{"compound": "monoclinic TiTa4VC4 (titanium tantalum vanadium carbide)", "space_group": "C2/m", "method": "r2SCAN meta-GGA", "DOS near EF (about ±0.2 eV) [states/eV per atom]": 0.247}
{"compound": "tetragonal Cs2AuTlI6 (cesium gold thallium iodide)", "space_group": "P4/mmm", "system": "at p = 8 GPa", "method": "DFT-LDA", "remark": "doubtful", "DOS near EF (about ±0.2 eV) [states/eV per atom]": 0.170}
{"compound": "monoclinic Hf2SiC3", "space_group": "Cm", "system": "at the lattice parameters of Ge2SiC3", "method": "DFT (PBE)", "DOS near EF (about ±0.2 eV) [states/eV per atom]": 0.549}
{"compound": "TiTaC2", "space_group": "R-3m", "system": "+5.4% shear strain between [11-20] and [0001]", "method": "DFT (PBEsol)", "DOS near EF (about ±0.2 eV) [states/eV per atom]": 0.298, "average band velocity magnitude at EF [10⁵ m/s]": 6.666, "E_strain [meV atom⁻¹]": 22.59, "τ [GPa]": 13.00}
{"compound": "rock-salt NbC", "space_group": "Fm-3m", "system": "on the lattice of NbN", "method": "DFT (PBE)", "DOS near EF (about ±0.2 eV) [states/eV per atom]": 0.354}
{"compound": "tetragonal BaTiGe (barium titanium germanide)", "space_group": "P4/nmm", "system": "+1.6% biaxial strain in (001), no Poisson relaxation", "method": "r2SCAN meta-GGA", "DOS near EF (about ±0.2 eV) [states/eV per atom]": 1.189, "E_strain [meV atom⁻¹]": 3.903, "⟨σ∥⟩ (tension positive) [GPa]": 1.286}
{"compound": "TiPtSe2Te2", "system": "sheet, +1% uniaxial strain along a shortest lattice vector", "method": "r2SCAN meta-GGA", "DOS near EF (about ±0.2 eV) [states/eV per atom]": 0.200, "E_strain [meV atom⁻¹]": 0.554, "uniaxial stress as force per unit width (positive for tension) [N/m]": 0.597}
{"compound": "NaCl-type InTe", "system": "biaxially strained by -0.5% in the (001) plane", "method": "revPBE", "DOS near EF (about ±0.2 eV) [states/eV per atom]": 0.427}